DFT results

When the gas-phase protolysis Co(tmeda)Cl2 + (CH3)3CNH2 → Co((CH3)3CNH)(tmeda)Cl + HCl (tmeda: tetramethylethylenediamine) is calculated with r²SCAN-D4//ωB97X-D3(BJ) (remark: the same calculation in ωB97M-V missed its lab check on transition metals' reaction enthalpies), the reaction enthalpy at 298 K is 119.0 kJ/mol.

When CH<sub>3</sub>N* → CH<sub>3</sub>* + N* on the Mo/Si-terminated (110) surface of tetragonal MoSi<sub>2</sub> is calculated with r²SCAN+rVV10//rev-vdW-DF2 (remark: not checked against measurements), the reaction energy (each species adsorbed separately) is -0.11 eV.

We ran HSE06 hybrid DFT on antisite Si on the Hf sublattice neighboring antisite Si on the Hf sublattice in hafnon (HfSiO<sub>4</sub>) (charge-state-specific ground-state geometry) (remark: not checked against measurements) and found that its change in formation energy at a hydrostatic volume change of -1.5% (charge -2, Fermi level at the valence band top) is 236 meV, its change in formation energy at a hydrostatic volume change of +1.5% (charge -2, Fermi level at the valence band top) is -273 meV, its change in formation energy at -2% biaxial strain in the (001) plane (charge -2, Fermi level at the valence band top) is 179 meV, its change in formation energy at +2% biaxial strain in the (001) plane (charge -2, Fermi level at the valence band top) is -413 meV, its change in formation energy at -1% strain under uniaxial stress along [100] in the most favourable orientation (charge -2, Fermi level at the valence band top) is 48 meV and its change in formation energy at +1% strain under uniaxial stress along [100] in the most favourable orientation (charge -2, Fermi level at the valence band top) is -95 meV.

We ran r²SCAN+rVV10 on rev-vdW-DF2 geometries on an ordered monolayer of the thiol C12H10S (R-SH → RS* + ½ H2, R = biphenyl-4-yl) on adsorbate-free RuAl(110) (remark: this kind of calculation missed its lab check; r2SCAN+rVV10's magnetism here may be an artefact; at one density or more, a ring has leant over, and binds through its carbons) and found that its packing density with the lowest energy per molecule (out of 3.19 and 3.99) is 3.19 molecules/nm².

We ran BEEF-vdW on rev-vdW-DF2 geometries on an ordered monolayer of the sulfonic acid C6H6O3S (R-SO3H → RSO3* + ½ H2, R = phenyl) on bare Mo(110) (remark: this kind of calculation missed its lab check) and found that its packing density with the lowest energy per molecule (out of 3.58, 4.09 and 4.77) is 4.09 molecules/nm².

When the HCOOH adsorbate on Ru(0001) precovered with acetylacetonate (acac) at an areal density of 2.5 nm⁻² (1.59 nm² cell, acac: acetylacetonate) is calculated with r²SCAN+rVV10//rev-vdW-DF2 (remark: the same calculation in rev-vdW-DF2 missed its lab check on clean surfaces; the clean surface's cell may differ in width), the change in adsorption energy from the clean surface (positive if weaker) is 0.15 eV.

We ran HSE06 hybrid DFT on Sb on the Si site in Si<sub>2</sub>N<sub>2</sub>O (Cmc2<sub>1</sub>) (spin magnetic moments of 0 and 1 μB in charge states +1 and 0, respectively) and found that its mass-weighted displacement ΔQ between the charge states (+1/0) is 4.21 amu^½ Å and its largest displacement of an atom between the charge states (+1/0) is 0.53 Å.

When wurtzite-structure Al<sub>0.75</sub>Sc<sub>0.25</sub>N with 6.25% cation-site occupancy by zirconium and 2.08% charge-compensating metal-site vacancies ((0001) epitaxial film, biaxial strain of -2%, alloy modelled by one Al<sub>32</sub>Sc<sub>12</sub>Zr<sub>3</sub>N<sub>48</sub> SQS, spatially uniform P reversal passing through hexagonal BN-like layers) is calculated with r2SCAN meta-GGA (remark: the same calculation in r2SCAN+rVV10 missed its lab check; real films switch at far lower fields), the intrinsic coercive field from the path's steepest slope (forward) is 28.4 MV/cm and the intrinsic coercive field from the path's steepest slope (backward) is 28.2 MV/cm.

We ran PBEsol ΔSCF on HSE06 geometries on an O atom (bonded to 1 H at 0.96 Å, 1 Ga at 1.85 Å and 1 In at 2.34 Å; bonded to the added H; 3.4 Å into the amorphous InGa3Zn2O8 from the interface) at C on O's site with added H (charge +7; 2.9 Å into the amorphous InGa3Zn2O8 from the interface) in a stack of amorphous HfO<sub>2</sub>/amorphous InGa<sub>3</sub>Zn<sub>2</sub>O<sub>8</sub> heterostructure (remark: atoms' shifts narrowly missed their lab check; one small model of the interface; includes a wider rearrangement of the stack; an unsure alignment; atoms move off their sites) and found that its core-level O 1s binding-energy shift (relative to the mean line inside the amorphous InGa3Zn2O8 without the defect) is 2.44 eV, its initial-state part of the O 1s shift (relative to the mean line inside the amorphous InGa3Zn2O8 without the defect) is 1.69 eV and its final-state (screening) part of the O 1s shift (relative to the mean line inside the amorphous InGa3Zn2O8 without the defect) is 0.75 eV.

When a freestanding [110]-oriented nanowire, 1.62 nm in diameter, of tantalum arsenide (TaAs) (I4<sub>1</sub>md) (58 atoms/cell, cell formula Ta<sub>29</sub>As<sub>29</sub>) is calculated with RPBE on rescaled r²SCAN geometries (remark: this method missed its lab check on elements' work functions; partly reconstructed from the ideal cut; a lower structure may have been missed), the work function is 4.37 eV.

We ran r2SCAN meta-GGA on layered hexagonal Al<sub>0.67</sub>Sc<sub>0.33</sub>N co-doped with 4.17 cat% Ca and 4.17 cat% Ti, held flat (zero stress, one Al<sub>28</sub>Sc<sub>16</sub>Ti<sub>2</sub>Ca<sub>2</sub>N<sub>48</sub> special quasirandom structure (SQS)) (remark: not checked against measurements) and found that its lattice constant a is 3.477 Å and its lattice constant c is 4.309 Å.

When an interfacial As dangling bond backed by three Ga, with F added, in HfO<sub>2</sub>/GaAs(110) (0.9 Å into the GaAs from interface 1, its upper (110) face against HfO<sub>2</sub>) is calculated with HISS (remark: one site in one model; one charge is only metastable; a lower structure may be missing; the passivant doesn't stay bonded at the defect; the defect moves or rebonds away from this site; the same calculation in HSE06 missed its lab check), the transition level above valence band of GaAs (-1/-2) is -0.06 eV.

We ran ωB97M-V/SMD//B3LYP-D4 with no outer waters on Hg(C<sub>2</sub>H<sub>7</sub>NO)<sub>2</sub>²⁺ (aq) (roughly seesaw, singlet, ligand bound by 2 alcohol OH and 2 amine N, protonated at coordinated alcohol O ×2; ligand, in any protonation state: ethanolamine) and found that its intrinsic atomic orbital charge on Hg is 1.34 e, its mean intrinsic atomic orbital charge per ethanolamine ligand is 0.33 e and its intrinsic atomic orbital charge on the most positive H is 0.421 e.

We ran HISS on C substituting for Si near the SiO<sub>2</sub>/4H-SiC interfaces on the (0001) and (000-1) faces, model 3 (SiO<sub>2</sub>/4H-SiC(0001) (Si-face), interface 1, depth 0.8 Å in the 4H-SiC, coordinated by 3 C + 1 O) (remark: one site in one model; shallow levels aren't counted; its rebonding leaves an atom further out short of a bond) and found that its stable charge with the Fermi level at the VBM of 4H-SiC is 2 e and its stable charge with the Fermi level at the CBM of 4H-SiC is -2 e.

When an intermediate of the gas-phase ligand exchange Rh(acac)(cod) + BCl3 → Rh(cod)Cl + BCl2OC(CH3)(CHC(CH3)(O)) (singlet, with both the old and the new bonds; acac: acetylacetonate, cod: 1,5-cyclooctadiene) is calculated with ωB97M-V//ωB97X-D3(BJ) (remark: not checked against measurements), the enthalpy at 298 K relative to the separated reactants is -66.9 kJ/mol.

We ran HSE06 hybrid DFT on a S substitutional neighboring a Pt substitutional in diamond cubic Si (Fd-3m) (charge 0, spin 1, about C3v symmetry, nucleus: S with 3 Si at 2.32 Å and 1 Pt at 2.42 Å, part of the defect, 2.42 Å from the atom with the most spin) (remark: the ground state is unsure; sensitive to the k-mesh) and found that its quadrupole coupling eQVzz/h of ³³S is 16.5 MHz, its field-gradient asymmetry η is 0.00, its net spin on the atom (in its Voronoi cell) is 0.047 electrons, its net s spin on the atom (in its PAW sphere) is -0.002 electrons, its net p spin on the atom (in its PAW sphere) is -0.010 electrons and its net d spin on the atom (in its PAW sphere) is 0.012 electrons.

When Si-Cl cleavage by HF(aq) in SiH<sub>3</sub>-Cl (3 additional explicit water molecules, 1 M etchant, associative mechanism) is calculated with ωB97M-V/SMD//B3LYP-D4 (remark: this method missed its lab check; no saddle was found, so a constrained structure stands in for it), the Gibbs energy of the second transition state relative to the separated reactants (Si-Cl breaks, 25 °C) is 12.5 kJ/mol.

When substitutional Ga on the Si site near the interface of Si<sub>3</sub>N<sub>4</sub> on the polar faces of Al<sub>0.25</sub>Ga<sub>0.75</sub>N (amorphous Si<sub>3</sub>N<sub>4</sub> on Al<sub>0.25</sub>Ga<sub>0.75</sub>N(0001) (metal polarity), interface 1, 5.6 Å into the Si<sub>3</sub>N<sub>4</sub>, N coordination 4) is calculated with HSE06 hybrid DFT (remark: one site in one model; includes a wider rearrangement of the stack; involves a charge at which the stack's own anions bond to each other; this method missed its lab check; includes rebonding), the mass-weighted displacement ΔQ between the charge states (+1/0) is 15.7 amu^½ Å.

We ran r²SCAN-D4//ωB97X-D3(BJ) on the gas-phase ligand exchange NiCl2 + SiH3N(CH3)2 → Ni(N(CH3)2)Cl + SiH3Cl (remark: not checked against measurements) and found that its reaction enthalpy at 298 K is 6.3 kJ/mol.

When an O atom (bonded to 2 In and 2 Zn; 3.52 Å from the defect) at an O vacancy (charge +2; the missing O was bonded to 2 In and 2 Zn; nearest metals Zn at 2.1 Å, In at 2.2 Å, In at 2.4 Å, Zn at 3.1 Å and In at 3.8 Å) in a-InGaZnO (In:Ga:Zn = 3:1:1) is calculated with r2SCAN meta-GGA (remark: such values missed their lab check; a learned potential made the glass), the quadrupole coupling C_Q of ¹⁷O is 4.20 MHz and the field-gradient asymmetry η is 0.84.

We ran HSE06 hybrid DFT on Ta on the Hf site neighboring Sc on the Hf site in hafnium oxide (HfO<sub>2</sub>) (Pca2<sub>1</sub>) (charge +1, spin 1/2, about C1 symmetry, nucleus: O with 3 Hf at 2.04 to 2.15 Å, 2.75 Å from the atom with the most spin) (remark: the electron may be partly the host's own) and found that its principal ¹⁷O hyperfine value (smallest in size) is -0.39 MHz, its principal ¹⁷O hyperfine value (middle in size) is -0.49 MHz, its principal ¹⁷O hyperfine value (largest in size) is -14.4 MHz and its core-polarization part of the isotropic ¹⁷O hyperfine coupling is 3.65 MHz.

When S on the O site neighboring Cu on the Zn site in wurtzite ZnO (P6<sub>3</sub>mc) (charge-state-specific ground-state geometry) is calculated with HSE06 hybrid DFT (remark: a charge isn't stable at this strain; not checked against measurements), the transition level above the valence band top at a hydrostatic volume change of +1.5% (+1/0) is 0.517 eV, the transition level above the valence band top at -2% biaxial strain in the (001) plane (+1/0) is 0.439 eV, the transition level above the valence band top at +2% biaxial strain in the (001) plane (+1/0) is 0.551 eV and the transition level above the valence band top at -1% strain under uniaxial stress along [100] in the most favourable orientation (+1/0) is 0.486 eV.

When La on the Zr site in monoclinic ZrO<sub>2</sub> (spin magnetic moments of 1 and 0 μB in charge states 0 and -1, respectively) is calculated with r2SCAN meta-GGA (remark: the same atoms are lower as another defect; from an extrapolated curve; such barriers missed their lab check, and real ones can be far lower), the Marcus capture barrier (electron capture at charge 0) is 2.36 eV.

We ran DFT (PBEsol) on Al diffusion along the Σ13 (431)[-111] symmetric tilt grain boundary in fcc Cu (remark: the same calculation in r2SCAN missed its lab check) and found that its activation energy including any defect formation (along [-111]) is 1.53 eV and its activation energy including any defect formation (along [2-57]) is 1.59 eV.

We ran HSE06 hybrid DFT on Ag on the Al site in alpha-Al<sub>2</sub>O<sub>3</sub> (R-3c) (charge +1, spin 1/2, about C1 symmetry, nucleus: O with 4 Al at 1.84 to 2.01 Å, 4.22 Å from the atom with the most spin) and found that its principal ¹⁷O hyperfine value (smallest in size) is -2.59 MHz, its principal ¹⁷O hyperfine value (middle in size) is -2.68 MHz, its principal ¹⁷O hyperfine value (largest in size) is -12.2 MHz and its core-polarization part of the isotropic ¹⁷O hyperfine coupling is 2.47 MHz.

When a Ga atom (bonded to 5 O; 3.63 Å from the defect) at an O vacancy (charge 0; the missing O was bonded to 1 In and 2 Zn; nearest metals Zn at 1.6 Å, In at 1.6 Å, Zn at 1.9 Å, Ga at 3.4 Å and Ga at 3.6 Å) in a-InGaZnO (In:Ga:Zn = 1:2:1) is calculated with LAK on r²SCAN geometries (remark: such values missed their lab check; a learned potential made the glass), the quadrupole coupling C_Q of ⁷¹Ga is 14.5 MHz.

We ran r2SCAN meta-GGA on F on S's site next to Se on S's site in 2H-MoS2 (P63/mmc) (2H polytype, at the measured lattice, charge +1) (remark: such values missed their lab check, which had only other elements) and found that its initial-state S 2p binding-energy shift from the perfect crystal (one atom 4.8 Å from the defect's centre) is 0.32 eV and its initial-state S 2p binding-energy shift from the perfect crystal (mean over 2 atoms 5.2 Å from the defect's centre) is 0.48 eV.

We ran harmonic transition-state theory on optB88-vdW//rev-vdW-DF2 on the reaction Al(C2H5)2(acac)* → Al(C2H5)(acac)* + C2H5* on Al-terminated NiAl(100) (acac: acetylacetonate) (remark: the same calculation in rev-vdW-DF2 missed its lab check on barriers) and found that its log10 of the forward rate constant in s⁻¹ (200 °C) is 8.0, its log10 of the forward rate constant in s⁻¹ (300 °C) is 8.7, its log10 of the forward rate constant in s⁻¹ (400 °C) is 9.1, its log10 of the backward rate constant in s⁻¹ (300 °C, per site at unit coverages) is 1.1 and its log10 of the reaction probability per collision from the gas (300 °C) is 0.0.

We ran r²SCAN+rVV10 on a lone Pt adatom on Pt(111) capped with one pseudomorphic Cu monolayer (remark: the added element's arrangement is assumed) and found that its distance to the nearest Cu atom (at the easiest hop's saddle) is 2.39 Å, its height above the clean surface's outermost atom (at the easiest hop's saddle) is 1.57 Å, its Bader charge (at the easiest hop's saddle) is -0.53 e and its magnitude of its Hirshfeld spin moment (at the easiest hop's saddle) is 0.01 μB.

We ran r²SCAN+rVV10 on the etch step *Al + *NH + HCl(g) + H2O(g) → *Al-Cl + *NH-H + H2O(g) (HCl splitting its H-Cl bond over Al and NH, with H2O as the proton's relay) on AlN(10-10), with one OH on each top Al and one H on each top N (0.93 nm² cell) (remark: not checked against measurements; a better way to the gas may need less; the surface is metastable, as it has a lower form) and found that its desorption energy of the gaseous product is 0.52 eV.

We ran PBEsol on HSE06 geometries on interstitial H (charge +1; 1.6 Å into the amorphous InGa3Zn2O8 from the interface; nearest its centre are H at 0.0 Å, O at 1.0 Å and O at 1.6 Å) in a stack of amorphous Al2O3 on amorphous InGa3Zn2O8 (remark: atoms' shifts narrowly missed their lab check; one small model of the interface) and found that its initial-state Ga 2p binding-energy shift caused by the defect (one atom 2.6 Å from the defect's centre) is 0.44 eV, its initial-state O 1s binding-energy shift caused by the defect (one atom 2.7 Å from the defect's centre) is 0.15 eV, its initial-state O 1s binding-energy shift caused by the defect (one atom 2.9 Å from the defect's centre) is 0.34 eV, its initial-state O 1s binding-energy shift caused by the defect (one atom 3.2 Å from the defect's centre) is 0.18 eV, its initial-state In 3d binding-energy shift caused by the defect (one atom 3.2 Å from the defect's centre) is 0.34 eV and its initial-state O 1s binding-energy shift caused by the defect (one atom 3.3 Å from the defect's centre, the lower in value of 2 sorts there) is 0.01 eV.

We ran HSE06 on r²SCAN geometries on an In atom (bonded to 6 O; 3.55 Å from the defect) at interstitial H (charge -1; as H on metal; nearest metals In at 1.9 Å, In at 1.9 Å, In at 3.1 Å, In at 3.3 Å and Zn at 3.4 Å) in amorphous ternary oxide containing indium and zinc in a mole ratio of 5 to 1 (remark: such values missed their lab check, which had only other elements; a learned potential made the glass; usually not the lowest form at this charge) and found that its quadrupole coupling C_Q of ¹¹⁵In is -282 MHz.